formula; space group; case; theory; remark; result
tetragonal LaMg2Ag4; I4/mmm; -; r²SCAN; doubtful; density of electronic states g(E) within roughly 0.2 eV on either side of the Fermi level 0.536 states/eV per atom
orthorhombic LaZr3N4; Cmmm; -; HSE06; -; density of electronic states g(E) within roughly 0.2 eV on either side of the Fermi level 0.276 states/eV per atom
Ir5Pt; Cmmm; -; BLYP; -; density of electronic states g(E) within roughly 0.2 eV on either side of the Fermi level 1.039 states/eV per atom
monoclinic CsRbAuF6; Cm; (010) plane strained biaxially by +3%; mTASK; doubtful: the average over energy may be far from the value at the Fermi level itself, and can even change the other way; density of electronic states g(E) within roughly 0.2 eV on either side of the Fermi level 0.614 states/eV per atom
Y2In2S; R-3m; -1% biaxial strain in the (0001) plane; LDA; -; density of electronic states g(E) within roughly 0.2 eV on either side of the Fermi level 0.631 states/eV per atom
trigonal ScZr2N3; P-3m1; -; GGA-PBEsol; -; "density of electronic states g(E) within roughly 0.2 eV on either side of the Fermi level 0.262 states/eV per atom; modulus of rigidity (Hill average) 169.2 GPa; E_VRH 413.9 GPa; c11 468.3 GPa; c12 131.4 GPa; c13 149.2 GPa"
trigonal Zr2Pd4ZnAl; P-3m1; -; r²SCAN; -; density of electronic states g(E) within roughly 0.2 eV on either side of the Fermi level 0.616 states/eV per atom
tetragonal Mo2RuNi; P4/mmm; -; HSE06; -; "density of electronic states g(E) within roughly 0.2 eV on either side of the Fermi level 0.436 states/eV per atom; mean Fermi velocity ⟨vF⟩ 7.589 10⁵ m/s"
cubic MgIn3O; Pm-3m; -; r2SCAN+rVV10; -; density of electronic states g(E) within roughly 0.2 eV on either side of the Fermi level 0.427 states/eV per atom
orthorhombic TaNb2V2Mo; Cmmm; -; HSE06; -; density of electronic states g(E) within roughly 0.2 eV on either side of the Fermi level 0.920 states/eV per atom
trigonal Sc2HfCu2; P-3m1; fixed Sc2HfIr2 cell; TM; -; density of electronic states g(E) within roughly 0.2 eV on either side of the Fermi level 1.156 states/eV per atom
hexagonal ZrPdAl; P6_3/mmc; fixed ZrNiAl cell; HSE06; -; density of electronic states g(E) within roughly 0.2 eV on either side of the Fermi level 0.314 states/eV per atom
orthorhombic TiVCSi; Pmm2; -; HSE06; -; density of electronic states g(E) within roughly 0.2 eV on either side of the Fermi level 0.376 states/eV per atom
tetragonal TaRu3In2; P4/mmm; -; HISS; -; density of electronic states g(E) within roughly 0.2 eV on either side of the Fermi level 0.238 states/eV per atom
cubic Nb2VW; Fm-3m; -; r2SCAN+D3(BJ); -; "density of electronic states g(E) within roughly 0.2 eV on either side of the Fermi level 1.214 states/eV per atom; mean Fermi velocity ⟨vF⟩ 5.237 10⁵ m/s"
tetragonal BePbGe2P4; I-4; -; r²SCAN; -; density of electronic states g(E) within roughly 0.2 eV on either side of the Fermi level 0.455 states/eV per atom